{"compound": "tetragonal In2Ni", "space_group": "I4/mcm", "system": "(101) face, 10.3 Å slab", "method": "r²SCAN", "remark": "doubtful: it includes the strain energy of another functional's geometry", "specific surface energy [J/m^2]": 0.74}
{"compound": "Ga2AsP", "space_group": "Cm", "method": "GGA-PBEsol", "heat of formation [eV atom⁻¹]": -0.35}